Simulation summary

According to G0W0@ωB97X-D3(BJ)//ωB97X-D3(BJ), gaseous Mn(EtCp) (name: (ethylcyclopentadienyl)manganese) (remark: not checked against measurements) has a BE of occupied level 19 (levels counted from the highest, degeneracies grouped) of 13.9 eV, a BE of occupied level 20 (levels counted from the highest, degeneracies grouped) of 14.6 eV, a BE of occupied level 21 (levels counted from the highest, degeneracies grouped) of 15.4 eV, a BE of occupied level 22 (levels counted from the highest, degeneracies grouped) of 16.7 eV, a BE of occupied level 23 (levels counted from the highest, degeneracies grouped) of 17.6 eV and a BE of occupied level 24 (levels counted from the highest, degeneracies grouped) of 18.0 eV.
According to G0W0@ωB97X-D3(BJ)//ωB97X-D3(BJ), gaseous CoF(iPr-amd) (name: (N,N'-diisopropylacetamidinato)fluorocobalt) (remark: not checked against measurements) has a BE of occupied level 19 (levels counted from the highest, degeneracies grouped) of 12.7 eV, a BE of occupied level 20 (levels counted from the highest, degeneracies grouped) of 12.8 eV, a BE of occupied level 21 (levels counted from the highest, degeneracies grouped) of 13.0 eV, a BE of occupied level 22 (levels counted from the highest, degeneracies grouped) of 13.0 eV, a BE of occupied level 23 (levels counted from the highest, degeneracies grouped) of 13.1 eV and a BE of occupied level 24 (levels counted from the highest, degeneracies grouped) of 13.3 eV.